{"compound": "Pb2Cd2Sn4TeS7", "space_group": "Cm", "method": "DFT (PBEsol)", "heat of formation [eV atom⁻¹]": -0.44}
{"compound": "Li2SrSe2", "space_group": "P-3m1", "method": "DFT (r2SCAN)", "harmonic average of the effective mass of holes over crystal directions [m_0]": 0.564}
{"compound": "Mg4Zn4SeTe7", "space_group": "Pmm2", "method": "optPBE-vdW", "V/N [Å^3/atom]": 31.3}
{"compound": "Sc2In3Ga3N8", "space_group": "Cm", "system": "neutral vacant Sc site (Vac_Sc) (site 2 of 2), 32 atoms/cell", "method": "r²SCAN+rVV10", "remark": "doubtful: the cell, or its vacuum, may be too small for this result", "total spin moment per cell [Bohr magnetons]": 1, "largest atomic spin magnetic moment [Bohr magnetons]": 0.668}
{"compound": "Bi2Sb4S4Te5", "space_group": "Cm", "system": "free-standing 2D crystal, 1 monolayer", "method": "rVV10", "CBM effective mass [m_0]": 0.13}
{"compound": "InBiTe2(11-20) surface", "space_group": "R-3m", "system": "6.7 Å thick film", "method": "vdW-DF-cx", "remark": "doubtful", "vacuum work function [eV]": 4.21}
{"compound": "Ra2BiSb3O12", "space_group": "C2", "method": "OFR2", "theoretical band gap [eV]": 2.12}
{"compound": "NbCu2(110) surface", "space_group": "I4/mmm", "system": "9.6 Å thick film", "method": "hybrid DFT (HSE06)", "theoretical band gap [eV]": 0.00}
{"compound": "Mg3Cu8Zn", "space_group": "Cm", "system": "Pt substituting for Cu (site 3 of 4), 1 in 24", "method": "r²SCAN+SOC", "remark": "doubtful: it includes the strain energy of another functional's geometry", "substitutional energy [eV]": -1.16}
{"compound": "Ta2WMo3N4", "space_group": "P4mm", "method": "DFT (PBEsol)", "wavenumber of the lowest-lying optical phonon at the Brillouin zone centre (negative if imaginary) [cm⁻¹]": 85.64}
{"compound": "Zr4GeSi", "space_group": "P4/mcc", "system": "neutral interstitial H atom (H_i), 24 atoms per supercell, pure elements as reference", "method": "r²SCAN+SOC", "remark": "doubtful: it includes the strain energy of another functional's geometry", "E_f [eV]": -1.01}
{"compound": "stannite Cu2HgGeS4(100) surface", "system": "8.2 Å thick film", "method": "DFT (PBEsol)", "theoretical band gap [eV]": 0.00, "experimental value": "bulk Cu2HgGeS4 (high-temperature orthorhombic, Pmn21): band gap = 1.6 eV"}
{"compound": "BaAg2Ge2", "space_group": "Fmmm", "method": "optB88-vdW", "electronic DOS in a window of about ±0.4 eV centered on the Fermi energy [states/eV per atom]": 0.388}
{"compound": "AcScTeO6", "space_group": "P312", "method": "DFT-LDA", "CBM effective mass [m_0]": 0.51}
{"compound": "MoOCl4", "space_group": "I4", "method": "DFT-LDA", "theoretical band gap [eV]": 1.20}
{"compound": "Y6Ru5Ag", "system": "(001) surface slab, approximately 7 Å thick, {110} in cubic notation, with iron replacing the outermost ruthenium", "method": "HISS", "total magnetic moment per atom [μ_B/atom]": 0.69}